formula & space group & theory & remark & result \\
\hline
TaNiSi & Pnma, #62 & MVS & - & density of states N(E) averaged over approximately EF ± 0.4 eV 0.538 states/eV per atom \\
MnCo₄Ru & Amm2, #38 & GGA-PBEsol & doubtful & E_f 0.05 eV atom⁻¹ \\